First-principles data

At the PBEsol level, PtZn₈ (No. 139) shows a density of states N(E) averaged over approximately EF ± 0.4 eV of 0.260 states/eV per atom. At the r2SCAN level, Au substituting for Pt in FePtPdNi5 (Amm2) (1 in 4) shows a density of states N(E) averaged over approximately EF ± 0.4 eV of 0.903 states/eV per atom, a total spin magnetic moment of the cell of 30.13 μB and a maximum spin magnetic moment on a single atom of 3.285 μB. At the r2SCAN+rVV10 level, the neutral Rh vacancy (V_Rh) (next to 7 Al and 1 Ti) in TiRh₆Al₅ (No. 65) (periodic cell with 36 atoms) shows a density of states N(E) averaged over approximately EF ± 0.4 eV of 0.344 states/eV per atom. At the PBEsol level, La at the Eu position (La_Eu) in EuPtGe (No. 198) (1 of 8 replaced) shows a density of states N(E) averaged over approximately EF ± 0.4 eV of 2.304 states/eV per atom, a spin polarisation near the Fermi level of 86.20 %, a total spin magnetic moment of the cell of 48.55 μB and a maximum spin magnetic moment on a single atom of 6.782 μB. At the rVV10 level, Ga at the Hf position (Ga_Hf) in 1T-HfTe₂ (1 of 9 replaced) shows a density of states N(E) averaged over approximately EF ± 0.4 eV of 0.322 states/eV per atom. At the BEEF-vdW level, TaWS₃Se (No. 1) shows a density of states N(E) averaged over approximately EF ± 0.4 eV of 0.455 states/eV per atom. At the HSE06 level, S at the O position (S_O) (site 1 of 3) in WPO₅ (No. 15) (1 of 20 replaced) (remark: doubtful: the average over energy may be far from the value at the Fermi level itself, and can even change the other way) shows a density of states N(E) averaged over approximately EF ± 0.4 eV of 0.168 states/eV per atom. At the r2SCAN level, TaNb4 (I4/m) shows a density of states N(E) averaged over approximately EF ± 0.4 eV of 1.351 states/eV per atom. At the SG4 level, a neutral Nb vacancy (site 1 of 2) in Nb5MoSn2 (P-4m2) (32-atom cell) shows a density of states N(E) averaged over approximately EF ± 0.4 eV of 0.956 states/eV per atom. According to PBEsol, neutral Ti on the Nb site (Ti_Nb) in TiNbCSn (No. 164) (periodic cell with 32 atoms) has a density of states N(E) averaged over approximately EF ± 0.4 eV of 0.501 states/eV per atom. According to OFR2, Mo at the Fe position (Mo_Fe) in TaFePt₂ (No. 123) (1 of 8 replaced) has a density of states N(E) averaged over approximately EF ± 0.4 eV of 0.505 states/eV per atom, a spin polarisation near the Fermi level of -34.63 %, a total spin magnetic moment of the cell of 9.541 μB and a maximum spin magnetic moment on a single atom of 1.899 μB. According to r2SCAN, Sr at the Y position (Sr_Y) in Mg₃La₄Y (No. 123) (1 of 4 replaced) has a density of states N(E) averaged over approximately EF ± 0.4 eV of 1.143 states/eV per atom.